First-principles data

crystal & symmetry & case & method & remark & result \\
\hline
SrPtWO6 & P312 & - & PET-OMAD-S (machine-learned potential) & - & lowest Γ-point phonon frequency excluding acoustic modes (imaginary reported as negative) 99.29 cm^-1 \\
(100) Cu$_8$GaAl$_2$ surface & P-1 & 7.1-Å-thick slab & HSE06 & doubtful & DOS within ~0.2 eV of E$_F$ 0.316 states/eV per atom \\
(110) PdNi$_2$Zn$_3$ surface & P4/mmm & 3.9-Å-thick slab & r²SCAN & - & ⟨d$_{NN}$⟩ 2.444 Å; z$_{max}$ − z$_{min}$ of the slab's atomic positions 2.376 Å; smallest interatomic separation 2.410 Å \\
Ta2RuNiSn2 & I-42d & - & PBEsol & - & elastic constant C$_{33}$ 279.0 GPa; elastic constant C$_{44}$ 76.85 GPa; VRH Poisson's ratio 0.305; polycrystalline P-wave velocity 4.930 km/s; transverse elastic wave velocity in the polycrystal 2.609 km/s; θ$_D$ from the mean sound velocity 329.1 K \\
D022 VPt$_3$ & I4/mmm & $\mathrm{As_{Pt}}$ center (site 2 of 2), 1/24 substitution & HSE06 & - & ΔE$_{sub}$ -0.41 eV \\
Mg$_{10}$Zn$_3$Ga$_3$ & P-62m & - & vdW-DF3-opt2 & - & DOS within ~0.4 eV of E$_F$ 0.359 states/eV per atom \\
Fe5Sb4 & I4/m & - & SevenNet-l3i5 (machine-learned potential) & doubtful: it relaxed to a cell whose proportions differ from the given one's by over 8% & elastic constant C$_{44}$ 34.36 GPa; VRH Poisson's ratio 0.340; polycrystalline P-wave velocity 3.374 km/s; transverse elastic wave velocity in the polycrystal 1.662 km/s; θ$_D$ from the mean sound velocity 215.1 K \\
ScZrRuIr & F-43m & - & PET-OMAD-S (machine-learned potential) & - & compression modulus 176 GPa \\
TiTa$_3$NbC$_5$ & Cm & $\mathrm{V_{Ta}}^{×}$ center (site 3 of 3), supercell of 30 atoms & r²SCAN & - & DOS within ~0.4 eV of E$_F$ 0.251 states/eV per atom \\
Sn$_2$SSe$_3$ & P3m1 & $\mathrm{Sn_{S}}^{×}$ center (site 1 of 2), supercell of 36 atoms & HSE06+D3(BJ) & - & computed largest spacing between adjacent energy levels near the Fermi level 0.529 eV; computed energy of the lowest unoccupied state relative to the highest occupied state 0.000 eV \\
(010) Mg$_2$CdTe$_3$ surface & Cc & 6.8-Å-thick slab & r2SCAN+D3(BJ)-ATM & - & computed lowest direct bandgap 2.558 eV \\
(10-10) FeIrGa surface & P-62m & 4.1-Å-thick slab & PBEsol+SOC & - & surface formation energy 2.05 J/m^2 \\
Sc$_3$In$_2$AlN$_6$ & P-3m1 & $\mathrm{V_{In}}^{×}$ center, 36-atom host supercell, chemical potentials taken from the elemental phases & SevenNet-0 (machine-learned potential) & - & ΔE$_f$ 1.64 eV \\
Pt$_5$Zn$_4$Ga & P4/mmm & - & PBEsol & without LO-TO splitting & highest-frequency Γ mode without LO–TO splitting 228 cm^-1 \\
Ta$_2$NbW$_5$ & I4/mmm & - & PET-MAD-S 1.6 (machine-learned potential) & - & compression modulus 191 GPa \\
La$_2$Pd$_4$Ga$_3$Al & C222 & $\mathrm{Cu_{Pd}}$ center (site 1 of 3), 1/12 substitution & MACE-MPA-0 (machine-learned potential) & doubtful & ΔE$_{sub}$ 1.00 eV \\